{"compound": "monoclinic ZrO2", "space_group": "P21/c", "system": "Os on Zr's site, charge +2, spin 1, about C1 symmetry, nucleus: Zr with 7 O at 2.04 to 2.27 Å, 3.46 Å from the atom with the most spin", "method": "r2SCAN on HSE06 geometries", "remark": "hardly checked against measurements for such a metal; the isotropic part lacks core polarization; in a test radical the isotropic part was over 25% off the all-electron value", "anisotropic component (A∥ − A_iso)/2 of the ⁹¹Zr hyperfine tensor [MHz]": -1.04}
{"compound": "amorphous form of Ga2O3", "system": "O atom (bonded to 3 Ga; 3.80 Å from the defect) at an O vacancy holding two H (charge 0; as two H on metals; the missing O was bonded to 3 Ga; nearest metals Ga at 1.6 Å, Ga at 2.0 Å, Ga at 2.1 Å, Ga at 3.0 Å and Ga at 3.6 Å)", "method": "LAK on r2SCAN geometries", "remark": "such values missed their lab check; a learned potential made the glass", "¹⁷O quadrupolar coupling constant C_Q [MHz]": 4.98}
{"compound": "thermal ALD of CoSi on Co/Si-terminated CoSi(100) from CoCp2, then SiH3Cl", "system": "doses: 10 Pa for 2 s then 100 Pa for 10 s, with 5 s purges", "method": "a mean-field microkinetic model on RPBE//rev-vdW-DF2 (worse than guessing on published processes)", "remark": "this model missed its lab check; growth from the precursor alone may be false; the model has no sink for the precursor's carbon, so any that stays limits growth; some by-products' volatility is assumed; no growth of CoSi, with solid SiC favoured; that may be false, as this functional puts deposition too far uphill", "net areal density of Co atoms added per cycle at 100 °C [atoms/nm²]": 0.00, "net areal density of Si atoms added per cycle at 100 °C [atoms/nm²]": 0.00, "net areal density of Co atoms added per cycle at 200 °C [atoms/nm²]": 0.00, "net areal density of Si atoms added per cycle at 200 °C [atoms/nm²]": 0.00, "net areal density of Co atoms added per cycle at 300 °C [atoms/nm²]": 0.011, "net areal density of Si atoms added per cycle at 300 °C [atoms/nm²]": 0.021}
{"compound": "HfO2", "space_group": "Pca21", "system": "F on O's site next to Zr on Hf's site, in its lowest form at each charge", "method": "r²SCAN", "remark": "the supercell may bias an open shell's anisotropy; not checked against measurements", "lowest eigenvalue of the elastic dipole tensor in charge state 0 (positive for lattice expansion) [eV]": 1.4, "intermediate eigenvalue of the elastic dipole tensor in charge state 0 (positive for lattice expansion) [eV]": 4.5, "highest principal component of the elastic dipole tensor, P_max (charge state 0, positive for expansion of the host) [eV]": 9.4}
{"compound": "gaseous SbO(OH)2", "system": "name: dihydroxooxoantimony", "method": "binary-encounter-Bethe (BEB) theory on Hartree-Fock orbitals with an ωB97M-V threshold", "remark": "not checked against measurements", "12 eV total electron ionisation (EI) cross-section [Å²]": 0.138}
{"compound": "amorphous phase of In-Ga-Zn-O with 5:1:6 cation stoichiometry", "system": "O atom (bonded to 1 In, 1 Ga and 2 Zn; 3.66 Å from the defect) at interstitial H (charge -1; as H on metal; nearest metals Zn at 1.7 Å, In at 1.9 Å, Zn at 2.2 Å, Zn at 3.3 Å and Zn at 3.3 Å)", "method": "LAK on r2SCAN geometries", "remark": "such values missed their lab check; a learned potential made the glass; usually not the lowest form at this charge", "¹⁷O quadrupolar coupling constant C_Q [MHz]": -3.33}
{"compound": "α-Al2O3", "space_group": "R-3c", "system": "Ca on Al's site next to F on O's site, charge +2, spin 1, about C1 symmetry, nucleus: F with 2 Al at 1.84 to 2.01 Å and 1 Ca at 2.10 Å, part of the defect, 5.7 Å from the atom with the most spin", "method": "PBEsol on HSE06 geometries", "net unpaired spin inside the atomic Voronoi polyhedron [electrons]": 0.000}
{"compound": "C2H5-precovered Ru(0001) (5.9 C2H5 per nm²) with adsorbed H2O", "system": "lateral cell area: 1.02 nm²", "method": "optB88-vdW//rev-vdW-DF2", "remark": "the same calculation in rev-vdW-DF2 missed its lab check on clean surfaces", "E_ads (negative if bound) [eV]": -0.24}